According to r²SCAN, neutral antisite barium on the aluminum sublattice (Ba(Al)) (5-fold site) in BaAuAl6 (P4/mmm, tetragonal) (periodic cell with 32 atoms) has a DOS within ~0.4 eV of EF of 0.304 states/eV per atom.
According to SOGGA11, Ba substituting for Sr in SrNi2Si2N (I4/mmm) (1 in 5) has a DOS within ~0.4 eV of EF of 0.378 states/eV per atom.
At the LDA level, a magnesium-for-indium substitution (Mg(In)) (4-fold site) in In2Ga2N3As (R3m, rhombohedral) (substitution level 1/8) shows a DOS within ~0.4 eV of EF of 0.068 states/eV per atom.
According to r²SCAN, Mn2Fe3 (C2/m, monoclinic) (remark: doubtful: the cells may be in different spin or electronic states, so their differences needn't come from the stated change) has a DOS within ~0.4 eV of EF of 1.155 states/eV per atom and a spin polarisation in the vicinity of the Fermi level of -9.94 %.
According to r²SCAN, a lanthanum-for-barium substitution (La(Ba)) (8-fold site) in Ba3Mn2S6 (Fmmm, orthorhombic) (substitution level 1/9) has a DOS within ~0.4 eV of EF of 0.290 states/eV per atom, a spin polarisation in the vicinity of the Fermi level of 79.75 %, a net spin magnetisation per cell of 25.11 μB and a highest spin magnetic moment among all atomic sites of 3.904 μB.
At the r²SCAN level, a scandium-for-hafnium substitution (Sc(Hf)) in HfPtAl (P-62c, hexagonal) (substitution level 1/12) shows a DOS within ~0.4 eV of EF of 0.378 states/eV per atom.
At the HSE level, Sn substituting for Ga in V6PtGa (Pm-3) (1 in 4) shows a DOS within ~0.4 eV of EF of 0.692 states/eV per atom.
According to HSE, Hf substituting for Ti in TiPtCu4 (F-43m) (1 in 4) has a DOS within ~0.4 eV of EF of 0.312 states/eV per atom.
According to HSE12s, Mo7CrN8 (P3m1) has a DOS within ~0.4 eV of EF of 0.276 states/eV per atom.
According to r²SCAN, B6N3P2As (P3m1, trigonal) has a DOS within ~0.4 eV of EF of 0.034 states/eV per atom.
According to rVV10, Rh substituting for Ta in TaS2 (R-3m) (1 in 8) has a DOS within ~0.4 eV of EF of 0.454 states/eV per atom.
At the GGA-PBEsol level, a tantalum-for-niobium substitution (Ta(Nb)) (site 2 of 3) in TiNb7 (I4/mmm, tetragonal) (substitution level 1/28) shows a DOS within ~0.4 eV of EF of 1.484 states/eV per atom.